We ran r2SCAN+rVV10 on Sr2RhPt3Bi4 (P-4m2) and found that its ρλ along the worst axis is 56.4 ×10⁻¹⁶ Ω m².
We ran DFT-HSE06 on CsLiCoBr4 (P21/m) and found that its calculated Eg is 3.70 eV.
When Ag2CuGaF6 (P21/c) is calculated with DFT-r2SCAN, the Cu local moment is 0.12 μB.
When Eu2Tl3In (P3m1) is calculated with DFT-r2SCAN, the net spin moment is 0.00 Bohr magnetons per atom.
We ran DFT-r2SCAN on Ca2CuSn6 (Amm2) and found that its spectral extent of optical hyperbolicity is 0.00 eV and its ⟨ε2^inter⟩ (800–2500 nm) is 39.
When EuBi3O4Cl4 (Pmm2) is calculated with r2SCAN+rVV10, the nearest-neighbour Bi–O distance is 2.26 Å, the nearest-neighbour Eu–O distance is 2.36 Å, the nearest-neighbour Eu–Cl distance is 2.92 Å and the nearest-neighbour Bi–Cl distance is 3.08 Å.
When Ta2NbWB4 (Amm2) is calculated with DFT-r2SCAN, the volume-normalized absorption cross section of a small nanosphere in water (400–700 nm) is 15 μm²/μm³ and the volume-normalized absorption cross section of a small nanosphere in water (700–1350 nm) is 4.9 μm²/μm³.
We ran r2SCAN+SOC on YIn2CrS6 (R3) and found that its magnetic anisotropy energy density is 0.0001 MJ/m³ and its magnetic anisotropy energy (MAE) is 0.0001 meV per magnetic atom.